Simulation summary

r2SCAN+rVV10 gives the clean (110) surface of GaAs following HBr adsorption to a coverage of 6.7 molecules/nm² (1.35 nm² slab cell) (remark: a rebuilt layer, which a real surface needn't reach; from a provisional projection) a mean ICOHP in the unmodified structure for the back bonds to Ga that remain intact when surface As binds 2 added H and is lifted of -5.55 eV and a mean post-modification ICOHP of the unbroken back bonds to gallium for a lifted surface arsenic atom bonded to 2 of the added hydrogen atoms of -4.79 eV.